- Rb5LiSOTe (P4mm, No. 99): SevenNet-l3i5 (machine-learned potential) lowest zone-center optical phonon frequency (negative if imaginary) 15.45 1/cm
- In2Ga2SSe3 (Pm), -1% biaxial strain in the (001) plane: DD-r2SCANH computed E_g^dir 2.054 eV